Computed values

1. ZrTi2Ir2In3 (space group Amm2): DFT-r2SCAN mean atomic volume 18.5 A^3/atom
2. C4H6CuO5 (space group Pmn21): r2SCAN+rVV10 formation enthalpy -0.75 eV per atom
3. VGe2 (space group Fddd): DFT-r2SCAN relative change in magnetic moment per unit volumetric strain, (dM/M)/(dV/V) 5.67, bulk modulus (K) 129 GPa
4. RbCe(SO4)2·H2O (space group P21/c): r2SCAN+U shifted to the HSE06 gap n_∞ 1.56, ε_∞ 2.44, optical constant n at 589 nm 1.57, long-wavelength birefringence 0.030, optical anisotropy Δn (589 nm) 0.031, Abbe number V_d 90
5. RuRh3 (space group Pm-3m): DFT-r2SCAN shortest Ru–Rh bond length 2.68 angstrom
6. Co3OF5 (space group Amm2): r2SCAN+U O magnetic moment 0.34 μ_B
7. ZrTaC2 (space group R-3m): DFT-r2SCAN reflectance at 450 nm 33 %, reflectance at 550 nm 25 %, reflectance at 633 nm 27 %, reflectance at 650 nm 30 %
8. ZrCuAu2Zn2 (space group P-3m1): DFT-r2SCAN DOS(E_F) (with SOC) 0.57 per eV per atom
9. PtAl8 (space group I4/mmm): DFT-r2SCAN smallest aluminum–aluminum separation d_min 2.73 angstrom, shortest Pt–Al bond length 2.76 angstrom
10. LaPt2In (space group Amm2): DFT-r2SCAN mean atoms-in-molecules (AIM) basin volume for La 19.8 Å³, mean atoms-in-molecules (AIM) basin volume for Pt 24.4 Å³, mean atoms-in-molecules (AIM) basin volume for In 19.9 Å³
11. Ti2CoAl3 (space group P63/mmc): DFT-r2SCAN Ti 3d electron count per atom (filled states) 2.9, centroid of the occupied Ti 3d PDOS (E_F = 0) -1.40 eV, Co 3d electron count per atom (filled states) 8.0, centroid of the occupied Co 3d PDOS (E_F = 0) -1.68 eV, Al 3p electron count per atom (filled states) 2.5, centroid of the occupied Al 3p PDOS (E_F = 0) -3.38 eV
12. Sc12Fe6Sn (space group Im-3): DFT-r2SCAN Sc-site μ_spin magnitude (incl. SOC) 0.19 μ_B, Fe-site μ_spin magnitude (incl. SOC) 2.04 μ_B, net spin magnetisation including spin-orbit coupling 7.77 μB per formula unit